First-principles data

According to r2SCAN+rVV10, the reaction Hf(MeCp)2Me2 → Hf(MeCp)2Me* + Me* (Hf(MeCp)2Me2 = dimethylbis(methylcyclopentadienyl)hafnium) on clean Cu(111) (1.48 nm² cell) has a Bader partial charge on the reacting Cu atom in the transition-state structure of 0.00 e, a Bader partial charge on the reacting Hf atom in the transition-state structure of 2.08 e and a Bader partial charge on the reacting C atom in the transition-state structure of -0.39 e.